Computed values

Within HSE06, LiO6Sc2Ta (#146) is found to have an a of 5.276 Å, a unit-cell parameter c of 14.40 Å, a density of 5.363 g/cm^3, a mean nearest-neighbour distance of 1.989 Å, a shortest bond length from Ta to its first coordination sphere of 1.922 Å and a maximum first-shell bond length around tantalum of 2.063 Å.
MoRuTaV (#99) (ε_biax = +0.5% in the (100) plane) was studied in PBEsol (remark: without LO-TO splitting), where its maximum zone-center phonon frequency (no LO-TO splitting) equals 302 cm-1.
AgAu3Zn2 (#123) was studied in HISS, where its theoretical energy gap equals 0.00 eV.
trigonal barium silicide (ε_biax = -2.25% in the (11-20) plane) was studied in r2SCAN, where its 300 K electron mean free path equals 8.676 nm.